CuTi$_{5}$Sb$_{2}$ (I4/mcm, #140)
functional: r2SCAN
DOS at E$_{F}$: 0.81 per eV per atom

NbPt5Al4 (Pmmm)
functional: r2SCAN
450 nm reflectance: 48 %
550 nm reflectance: 55 %
633 nm reflectance: 63 %
650 nm reflectance: 63 %

Li5Ni4AlO10 (P1)
functional: r²SCAN+U
electron m* at 5° relative to [110]: 1.8 m_e
electron m* at 8° relative to [1$\bar{1}$$\bar{1}$]: 6.4 m_e
electron m* at 35° relative to [1$\bar{1}$0]: 13 m_e

Rb2AuHCl6 (I4/mmm)
functional: r²SCAN+rVV10
mean Bader effective charge Q$_{B}$ of Rb: 0.89 e
mean Bader effective charge Q$_{B}$ of Au: 0.83 e
mean Bader effective charge Q$_{B}$ of H: 0.41 e
mean Bader effective charge Q$_{B}$ of Cl: -0.50 e

Cu$_{2}$BaSb$_{2}$Se$_{6}$ (P$\bar{1}$, #2)
functional: r²SCAN+rVV10
bulk/shear modulus ratio: 1.50
longitudinal sound velocity: 2.51 km s⁻¹
transverse wave speed c$_{T}$: 1.49 km s⁻¹
average sound velocity: 1.65 km s⁻¹
T$_{D}$: 158 K
minimum phonon thermal conductivity: 0.32 W m⁻¹ K⁻¹

ordered Ta$_{0.5}$Nb$_{0.5}$Cr$_{2}$ (F$\bar{4}$3m, #216)
functional: r2SCAN
bulk modulus B$_{0}$: 252 GPa

Ra2Cu3O4Cl2 (I4/mmm)
functional: r²SCAN+U
volume per atom: 20.8 A^3/atom

IrMo$_{4}$Nb$_{5}$ (P4/mmm, #123)
functional: r2SCAN
average Bader volume of Nb: 14.5 Å^3
average Bader volume of Mo: 18.1 Å^3
average Bader volume of Ir: 20.9 Å^3

NaLiMgSe2 (P3m1)
functional: r2SCAN
Se 4p electron count per atom (filled states): 5.4
occupied Se 4p band centre relative to the VBM: -1.49 eV

Cs$_{4}$AsH (C2/c, #15)
functional: HSE06
calculated band gap E$_{g}$: 1.21 eV

Sn$_{3}$Ni$_{8}$Mn$_{5}$ (R$\bar{3}$m, #166)
functional: r2SCAN
Mn-3d N(E$_{F}$) per eV per Mn atom: 0.24
Ni-3d N(E$_{F}$) per eV per Ni atom: 0.66
Sn-5s N(E$_{F}$) per eV per Sn atom: 0.052
Sn-5p N(E$_{F}$) per eV per Sn atom: 0.37

SnY$_{2}$Te (R$\bar{3}$m, #166)
functional: r²SCAN+rVV10
shear modulus: 34.4 GPa
modulus of elasticity in tension: 86.1 GPa
Poisson ratio: 0.25
ρ$_{calc}$: 5.90 g/cm³
K: 58.1 GPa
universal anisotropy: 1.3